First-principles data

adsorbate-free W (110) facet, N atom (bonded to 2 C and Zr) of intact adsorbed ZrCp(NMe2)3, surface coverage 0.88 nm⁻²; PBEsol ΔSCF on r2SCAN+rVV10 geometries (remark: its lab check passed, but had no case like this; partly dissociated, with a bond stretched by over 18%; the hole is probably overscreened in this small cell; a charge-transfer final state, so the main line may lie higher); EB(N 1s) (EF = 0, calibrated to one experimental line): 398.18 eV
cubic cadmium(II) telluride (CdTe) in F-43m, compressed along the [111] axis, cell otherwise free to relax; DFT (r2SCAN); Young's modulus E in the linear elastic regime: 52 GPa
polar Pca2_1 Hf₀.₅Zr₀.₅O₂(001) slab between the Ti faces of two TiN(111) electrodes shorted together, 8 cation planes thick, ordered alloy, rock-salt TiN strained to fit the film, abrupt single-domain model, polarization counted from cubic fluorite, polarized from bottom to top, with one added O atom between cation planes 3 and 4 from the bottom, one per 79 Å², neutral cell; RPBE on r2SCAN+rVV10 geometries (remark: not checked against measurements; the film became distorted at an interface); formation energy of the added O, relative to O₂ at 0 K, uncorrected: -2.26 eV
one Zr atom on free-standing monolayer h-BN with a 21.8° tilt boundary of pentagons and heptagons, with N-N bonds; rev-vdW-DF2 on r2SCAN+rVV10 geometries (remark: not checked against measurements; the highest hop lies on one face, not in the crossing; assumes that the spin changes freely); Eb for penetration through the sheet, from the most stable site: 3.82 eV